Calculated properties

amorphous InGaZnO₄ generated with a cooling rate of 3 K/ps, Ga atom (neighbours O at 1.86, 1.86 and 1.87 Å; H at 1.54 Å; nearest metal Zn at 2.85 Å; 1.54 Å from the defect) at an O vacancy holding one H (charge -1; as H on metal; the missing O was bonded to 2 Ga and 1 Zn; nearest metals Ga at 1.6 Å, Zn at 1.7 Å, Ga at 2.1 Å, Ga at 3.1 Å and Zn at 3.5 Å) by LAK on r2SCAN geometries (remark: such values missed their lab check; a learned potential made the glass; it may ionize in a larger cell; metals trap two of the electrons, and in HSE06 such forms are almost never as stable as charge +1) → quadrupole coupling C_Q of ⁷¹Ga -22.3 MHz, field-gradient asymmetry η 0.53